First-principles data

Calculations on rhombohedral ordered Sc₀.₅Al₀.₅N [R3̄m] with PET-OMAD-S (machine-learned potential) yield a shear modulus (Hill average) of 147.5 GPa, a Young's modulus (Hill average) of 363.4 GPa, an elastic constant C11 of 449.0 GPa, an elastic constant C12 of 127.2 GPa, an elastic constant C13 of 97.33 GPa and an elastic constant C33 of 488.4 GPa.
With GGA-PBE, we obtain for delta-TiH₂ (+2% equibiaxial strain in (001)) (remark: doubtful) a mean Fermi velocity of 2.113 10⁵ m/s.